DFT results

LaIrAs2 (space group R-3m), (11-20) surface, 8.1 Å film by optB88-vdW (remark: doubtful: it includes the strain energy of another functional's geometry) => E$_{surf}$ 1.22 J m-2
(100) tetragonal LaSnSe surface (space group I4/mmm, tetragonal), 6.3 Å film by hybrid DFT (HSE06) (remark: doubtful: it includes the strain energy of another functional's geometry) => E$_{surf}$ 0.84 J m-2
(001) oP10-iron tetraboride surface, 9.0 Å film by DFT (r2SCAN) (remark: doubtful: it includes the strain energy of another functional's geometry) => E$_{surf}$ 2.57 J m-2
Sr4Sb2O (space group I4mm), (100) surface, 7.4 Å film by SCAN+rVV10 (remark: doubtful: it includes the strain energy of another functional's geometry) => E$_{surf}$ 0.93 J m-2
(010) monoclinic ordered Mg$_{0.25}$Zn$_{0.75}$S surface (space group Cm, monoclinic), 5.8 Å film by SG4 (remark: doubtful: it includes the strain energy of another functional's geometry) => E$_{surf}$ 0.47 J m-2
NiTa2O6 (space group P42/mnm), (100) surface, 7.1 Å film by SevenNet-0 (machine-learned potential) => E$_{surf}$ 1.00 J m-2
(10$\bar{1}$0) trigonal Co$_2$PtTe$_6$ surface (space group P$\bar{3}$1m, trigonal), 11.6 Å film by HISS (remark: doubtful: it includes the strain energy of another functional's geometry) => E$_{surf}$ 0.90 J m-2
(001) monoclinic BaH$_4$O$_2$Br$_2$ surface (space group C2/c, monoclinic), 7.6 Å film by DFT (PBEsol) => E$_{surf}$ 0.19 J m-2
BaB6 (space group Pm-3m), (311) surface, 3.8 Å film by hybrid DFT (HSE06) (remark: doubtful: it includes the strain energy of another functional's geometry) => E$_{surf}$ 2.03 J m-2
Sn2SbSe4 (space group Fdd2), (100) surface, 6.9 Å film by DFT (r2SCAN) => E$_{surf}$ 0.24 J m-2
(11$\bar{2}$0) trigonal PdNi$_3$GeSi surface (space group P3m1, trigonal), 5.9 Å film by hybrid DFT (HSE06) (remark: doubtful: it includes the strain energy of another functional's geometry) => E$_{surf}$ 1.64 J m-2
(100) tetragonal TiNiGe$_2$ surface (space group P4/nmm, tetragonal), 7.4 Å film by DFT (LDA) (remark: doubtful: it includes the strain energy of another functional's geometry) => E$_{surf}$ 1.92 J m-2
Mg2HfO4 (space group C2/m), (100) surface, 21.1 Å film by r²SCAN+rVV10 (remark: doubtful: it includes the strain energy of another functional's geometry) => E$_{surf}$ 0.95 J m-2
La3FeC3 (space group Cmcm), (001) surface, 8.2 Å film by DFT (r2SCAN) (remark: doubtful) => E$_{surf}$ 0.95 J m-2
Pd3Ni7 (space group C2/m), (100) surface, 19.1 Å film by hybrid DFT (HSE06) (remark: doubtful: it includes the strain energy of another functional's geometry) => E$_{surf}$ 1.24 J m-2
(11$\bar{2}$0) trigonal La$_2$Pt$_3$PdSn$_2$ surface (space group P3m1, trigonal), 11.5 Å film by AM05 (remark: doubtful: it includes the strain energy of another functional's geometry) => E$_{surf}$ 1.25 J m-2